Calculated properties

rhombohedral Y₂NO in R3̄m was studied in PBEsol, where its ρ × λ (directional average) equals 12.51 10⁻¹⁶ Ω m², its product of resistivity and electron mean free path in the ab plane equals 12.10 10⁻¹⁶ Ω m², its c-axis resistivity scaling figure of merit (ρ0λ) equals 13.42 10⁻¹⁶ Ω m², its Poisson's ratio (Hill) equals 0.223, its polycrystalline longitudinal sound velocity equals 7.145 km s⁻¹ and its vt (polycrystal) equals 4.264 km s⁻¹.

Within PBEsol, VTaMoRu in P4mm is found to have a ρ × λ (directional average) of 13.71 10⁻¹⁶ Ω m², a product of resistivity and electron mean free path in the ab plane of 13.86 10⁻¹⁶ Ω m², a c-axis resistivity scaling figure of merit (ρ0λ) of 13.43 10⁻¹⁶ Ω m², a Poisson's ratio (Hill) of 0.316, a polycrystalline longitudinal sound velocity of 5.771 km s⁻¹ and a vt (polycrystal) of 2.996 km s⁻¹.

SrHfP2 in R-3m was studied in PBEsol, where its ρ × λ (directional average) equals 46.80 10⁻¹⁶ Ω m², its product of resistivity and electron mean free path in the ab plane equals 42.45 10⁻¹⁶ Ω m², its c-axis resistivity scaling figure of merit (ρ0λ) equals 58.87 10⁻¹⁶ Ω m², its Poisson's ratio (Hill) equals 0.235, its polycrystalline longitudinal sound velocity equals 4.993 km s⁻¹ and its vt (polycrystal) equals 2.939 km s⁻¹.

rhombohedral BaPdAu₂ in R3̄m was studied in PBEsol, where its ρ × λ (directional average) equals 14.37 10⁻¹⁶ Ω m², its product of resistivity and electron mean free path in the ab plane equals 10.95 10⁻¹⁶ Ω m², its c-axis resistivity scaling figure of merit (ρ0λ) equals 38.37 10⁻¹⁶ Ω m², its Poisson's ratio (Hill) equals 0.333, its polycrystalline longitudinal sound velocity equals 2.938 km s⁻¹ and its vt (polycrystal) equals 1.471 km s⁻¹.

orthorhombic BaCa in Cmmm was studied in r2SCAN+D3(BJ) (remark: doubtful), where its ρ × λ (directional average) equals 25.76 10⁻¹⁶ Ω m².

orthorhombic Al₂Ir in Pmmm was studied in r2SCAN (remark: doubtful), where its ρ × λ (directional average) equals 13.90 10⁻¹⁶ Ω m².

Within PBEsol, tetragonal CaCu₂Sn in P4/mmm is found to have a ρ × λ (directional average) of 9.042 10⁻¹⁶ Ω m², a product of resistivity and electron mean free path in the ab plane of 12.69 10⁻¹⁶ Ω m², a c-axis resistivity scaling figure of merit (ρ0λ) of 5.743 10⁻¹⁶ Ω m², a Poisson's ratio (Hill) of 0.297, a polycrystalline longitudinal sound velocity of 4.190 km s⁻¹ and a vt (polycrystal) of 2.251 km s⁻¹.

Rh2PtSn in P4/mmm was studied in PBEsol, where its ρ × λ (directional average) equals 9.111 10⁻¹⁶ Ω m², its product of resistivity and electron mean free path in the ab plane equals 9.782 10⁻¹⁶ Ω m², its c-axis resistivity scaling figure of merit (ρ0λ) equals 8.011 10⁻¹⁶ Ω m², its Poisson's ratio (Hill) equals 0.312, its polycrystalline longitudinal sound velocity equals 5.087 km s⁻¹ and its vt (polycrystal) equals 2.660 km s⁻¹.

Within PBEsol, LaAuPdIn in R3m is found to have a ρ × λ (directional average) of 12.68 10⁻¹⁶ Ω m², a product of resistivity and electron mean free path in the ab plane of 10.87 10⁻¹⁶ Ω m², a c-axis resistivity scaling figure of merit (ρ0λ) of 19.04 10⁻¹⁶ Ω m², a Poisson's ratio (Hill) of 0.347, a polycrystalline longitudinal sound velocity of 3.373 km s⁻¹ and a vt (polycrystal) of 1.634 km s⁻¹.

Within r2SCAN, tetragonal BaCuTe₂ in I4̄m2 is found to have a ρ × λ (directional average) of 26.43 10⁻¹⁶ Ω m², a product of resistivity and electron mean free path in the ab plane of 36.52 10⁻¹⁶ Ω m², a c-axis resistivity scaling figure of merit (ρ0λ) of 17.03 10⁻¹⁶ Ω m², a Poisson's ratio (Hill) of 0.305, a polycrystalline longitudinal sound velocity of 3.397 km s⁻¹ and a vt (polycrystal) of 1.801 km s⁻¹.

Within PBEsol, NbPt in P4/nmm is found to have a ρ × λ (directional average) of 9.062 10⁻¹⁶ Ω m², a product of resistivity and electron mean free path in the ab plane of 7.824 10⁻¹⁶ Ω m², a c-axis resistivity scaling figure of merit (ρ0λ) of 13.26 10⁻¹⁶ Ω m², a Poisson's ratio (Hill) of 0.370, a polycrystalline longitudinal sound velocity of 4.690 km s⁻¹ and a vt (polycrystal) of 2.133 km s⁻¹.

AlHfPd2 in P4/mmm was studied in PBEsol, where its ρ × λ (directional average) equals 8.233 10⁻¹⁶ Ω m², its product of resistivity and electron mean free path in the ab plane equals 6.699 10⁻¹⁶ Ω m², its c-axis resistivity scaling figure of merit (ρ0λ) equals 15.20 10⁻¹⁶ Ω m² and its Poisson's ratio (Hill) equals 0.382.

NbPd2Al in P4/mmm was studied in PBEsol, where its ρ × λ (directional average) equals 8.991 10⁻¹⁶ Ω m², its product of resistivity and electron mean free path in the ab plane equals 7.621 10⁻¹⁶ Ω m², its c-axis resistivity scaling figure of merit (ρ0λ) equals 14.04 10⁻¹⁶ Ω m², its Poisson's ratio (Hill) equals 0.318, its polycrystalline longitudinal sound velocity equals 5.702 km s⁻¹ and its vt (polycrystal) equals 2.945 km s⁻¹.

Within PBEsol, trigonal ZnNiSb₂ in P3̄m1 is found to have a ρ × λ (directional average) of 14.26 10⁻¹⁶ Ω m², a product of resistivity and electron mean free path in the ab plane of 13.35 10⁻¹⁶ Ω m², a c-axis resistivity scaling figure of merit (ρ0λ) of 16.50 10⁻¹⁶ Ω m², a Poisson's ratio (Hill) of 0.307, a polycrystalline longitudinal sound velocity of 4.248 km s⁻¹ and a vt (polycrystal) of 2.243 km s⁻¹.

Within PBEsol, tetragonal WPt₂Ni in I4̄m2 (with the lattice vectors of TaPt₂Ni) is found to have a ρ × λ (directional average) of 10.45 10⁻¹⁶ Ω m², a product of resistivity and electron mean free path in the ab plane of 8.132 10⁻¹⁶ Ω m² and a c-axis resistivity scaling figure of merit (ρ0λ) of 24.30 10⁻¹⁶ Ω m².

Within PBEsol, tetragonal WMoRh₂ in P4/mmm is found to have a ρ × λ (directional average) of 7.500 10⁻¹⁶ Ω m², a product of resistivity and electron mean free path in the ab plane of 6.981 10⁻¹⁶ Ω m², a c-axis resistivity scaling figure of merit (ρ0λ) of 8.810 10⁻¹⁶ Ω m², a Poisson's ratio (Hill) of 0.270, a polycrystalline longitudinal sound velocity of 6.160 km s⁻¹ and a vt (polycrystal) of 3.457 km s⁻¹.

Within PBEsol, rhombohedral SrAgCu₂ in R3̄m is found to have a ρ × λ (directional average) of 13.24 10⁻¹⁶ Ω m², a product of resistivity and electron mean free path in the ab plane of 11.08 10⁻¹⁶ Ω m², a c-axis resistivity scaling figure of merit (ρ0λ) of 21.71 10⁻¹⁶ Ω m², a Poisson's ratio (Hill) of 0.334, a polycrystalline longitudinal sound velocity of 3.643 km s⁻¹ and a vt (polycrystal) of 1.818 km s⁻¹.

hexagonal LaIrCu in P6̄m2 was studied in PBEsol, where its ρ × λ (directional average) equals 16.13 10⁻¹⁶ Ω m², its product of resistivity and electron mean free path in the ab plane equals 13.56 10⁻¹⁶ Ω m², its c-axis resistivity scaling figure of merit (ρ0λ) equals 25.98 10⁻¹⁶ Ω m², its Poisson's ratio (Hill) equals 0.400, its polycrystalline longitudinal sound velocity equals 3.647 km s⁻¹ and its vt (polycrystal) equals 1.491 km s⁻¹.

rhombohedral SrCu₂Cd in R3̄m was studied in PBEsol, where its ρ × λ (directional average) equals 12.33 10⁻¹⁶ Ω m², its product of resistivity and electron mean free path in the ab plane equals 9.991 10⁻¹⁶ Ω m², its Poisson's ratio (Hill) equals 0.324, its polycrystalline longitudinal sound velocity equals 3.542 km s⁻¹, its vt (polycrystal) equals 1.806 km s⁻¹ and its ΘD (elastic) equals 214.9 K.

Within PBEsol, MgZr2Cu in P4mm is found to have a ρ × λ (directional average) of 14.67 10⁻¹⁶ Ω m², a product of resistivity and electron mean free path in the ab plane of 13.50 10⁻¹⁶ Ω m², a c-axis resistivity scaling figure of merit (ρ0λ) of 17.76 10⁻¹⁶ Ω m², a Poisson's ratio (Hill) of 0.290, a polycrystalline longitudinal sound velocity of 4.686 km s⁻¹ and a vt (polycrystal) of 2.550 km s⁻¹.

Within PBEsol, tetragonal ScTaP₂ in P4/mmm is found to have a ρ × λ (directional average) of 9.055 10⁻¹⁶ Ω m², a product of resistivity and electron mean free path in the ab plane of 9.328 10⁻¹⁶ Ω m², a c-axis resistivity scaling figure of merit (ρ0λ) of 8.553 10⁻¹⁶ Ω m², a Poisson's ratio (Hill) of 0.268, a polycrystalline longitudinal sound velocity of 6.009 km s⁻¹ and a vt (polycrystal) of 3.382 km s⁻¹.

trigonal SbAuNiSn in P3m1 was studied in PBEsol, where its ρ × λ (directional average) equals 11.36 10⁻¹⁶ Ω m², its product of resistivity and electron mean free path in the ab plane equals 9.872 10⁻¹⁶ Ω m², its c-axis resistivity scaling figure of merit (ρ0λ) equals 16.24 10⁻¹⁶ Ω m², its Poisson's ratio (Hill) equals 0.343, its polycrystalline longitudinal sound velocity equals 3.887 km s⁻¹ and its vt (polycrystal) equals 1.901 km s⁻¹.

rhombohedral CdZr₂N in R3̄m was studied in PBEsol, where its ρ × λ (directional average) equals 15.18 10⁻¹⁶ Ω m², its product of resistivity and electron mean free path in the ab plane equals 13.63 10⁻¹⁶ Ω m², its c-axis resistivity scaling figure of merit (ρ0λ) equals 19.66 10⁻¹⁶ Ω m², its Poisson's ratio (Hill) equals 0.279, its polycrystalline longitudinal sound velocity equals 5.394 km s⁻¹ and its vt (polycrystal) equals 2.986 km s⁻¹.

Within PBEsol, tetragonal ZnPdCuSn in I4̄m2 is found to have a ρ × λ (directional average) of 14.06 10⁻¹⁶ Ω m², a product of resistivity and electron mean free path in the ab plane of 11.74 10⁻¹⁶ Ω m², a c-axis resistivity scaling figure of merit (ρ0λ) of 23.29 10⁻¹⁶ Ω m², a Poisson's ratio (Hill) of 0.375, a polycrystalline longitudinal sound velocity of 4.257 km s⁻¹ and a vt (polycrystal) of 1.902 km s⁻¹.